Calculated properties

According to r²SCAN+rVV10//rev-vdW-DF2, CH3C(ads) → CH2C(ads) + H(ads) on the Ir(211) surface (remark: the same calculation in rev-vdW-DF2 missed its lab check) has an intrinsic activation energy of the surface step, from the adsorbed reactant of 0.50 eV.
At the r²SCAN level, interstitial H (charge -1) in amorphous Ga-Zn-O with Ga:Zn = 1:2 (remark: not checked against measurements; a learned potential made the glass; without the cell's charged background, about 0.2 eV higher per unit of positive charge; with the core hole its sign may differ; some sites include a lasting rearrangement of the glass; most sites probably have a lower form) shows an initial-state ΔEB(O 1s) (mean for the defect's O neighbors within 4 Å, referenced to the same atoms in the defect-free cell, averaged over 8 sites) of -0.15 eV, a lowest of 8 per-site averages of the initial-state O 1s XPS binding energy shift for oxygen within 4 Å of the defect, with respect to the same atoms in its absence of -0.20 eV and an initial-state O 1s BE shift (avg. over O within 4 Å of the defect vs. same atoms without it, max. of 8 sites) of -0.06 eV.